Calculations on pyrochlore Mo₂Y₂O₇ with HSE06 hybrid DFT yield a maximum local spin moment of 1.343 μB.
With r2SCAN meta-GGA, we obtain for the (010) surface of Ga2O3 (space group Pbcn) (5.0 Å film) a CBM depth below vacuum of 5.0 eV. When Ga2O3 (C2/m) is measured, the electron affinity is 4 eV (approximate).
With GGA-PBEsol, we obtain for gallium substituting for indium (GaIn) in Al₃InAs₂Sb₂ (space group Cm, no. 8) (site fraction 1/4) an energy of substitution of -0.2 eV.
Calculations on a neutral magnesium-on-copper antisite defect (MgCu) in Ga₂Cu₂ScMg (space group P3̄m1, no. 164) (simulation box of 36 atoms) with r2SCAN meta-GGA yield an avg. 1NN radial relaxation around the defect (+ outward, − inward) of 0.066 Å and a greatest distance moved by any host atom of 0.201 Å.
With TASK, we obtain for the (100) surface plane of AuSrP (space group I4̄m2, no. 119) (film thickness 8.6 Å) a density of states within about 0.2 eV of the Fermi energy of 0.158 states/eV per atom.
With r2SCAN meta-GGA, we obtain for Al2InGaTeSeS2 (space group Pm) a volume per atom of 28 Å³ per atom.
With PET-MAD-S 1.6 (machine-learned potential), we obtain for the (0001) surface plane of ZnLi₂Si (space group P6₃/mmc, no. 194) (film thickness 8.1 Å) a γ_surf of 0.4 J m⁻².
With PBEsol+DMFT, we obtain for a neutral Fe vacancy in FeCoSi (space group P-62m) (27-atom cell) a largest paramagnetic-state d-shell local moment at long times of 2.048 μB and a maximum short-time (τ = 0) d-shell moment of 2.408 μB.
With HSE06 hybrid DFT, we obtain for the (010) surface plane of BiMoTi₄ (space group C2/m, no. 12) (film thickness 5.1 Å) a theoretical VBM–CBM gap of 0.0 eV.
Calculations on tungsten substituting for barium (WBa) in trigonal BaSi₂ (site fraction 1/9) with GGA-PBEsol yield an energy of substitution of 4.0 eV.
With DFT-LDA, we obtain for NiTi₂As (space group P2₁/m, no. 11) (remark: doubtful: it includes the strain energy of another functional's geometry) a ΔEf of -0.7 eV atom⁻¹.
With MS0, we obtain for Y substituting for Ba in Ba2CuO3 (space group Immm) (25% Y) a density of states within about 0.4 eV of the Fermi energy of 0.251 states/eV per atom.
With r²SCAN+rVV10, we obtain for the (100) surface of CaNiCN (space group P4/nmm) (5.1 Å film) (remark: doubtful) a density of states within about 0.2 eV of the Fermi energy of 0.460 states/eV per atom.
Calculations on a (101) film of Ra2TeH2 (about 8 Å thick (on the ordered crystal's own axes), with F for the outermost H) with r2SCAN meta-GGA yield a CBM depth below vacuum of 0.6 eV.
Calculations on indium substituting for aluminum (InAl) (site 1 of 6) in ordered AlAs₀.₅Sb₀.₅ (space group Pm, no. 6) (site fraction 1/12) with r2SCAN meta-GGA yield an energy of substitution of 0.4 eV.
Calculations on KAuS3 (space group C2/c) with HISS yield a theoretical min. direct gap of 3.518 eV and a hole eff. mass (directional harmonic avg.) of 1.439 m_0.